Calculated properties

Compound; Symmetry; Case; Theory; ΔEc relative to GaAs (G0W0) [eV]; one-shot GW hole barrier ΔEv from GaAs [eV]; G0W0 limiting barrier height from GaAs [eV]
Hf3GeO8(001); I-42m, no. 121; against: GaAs; band alignment in G0W0 (on r2SCAN's bands); 1.90; 3.54; 1.90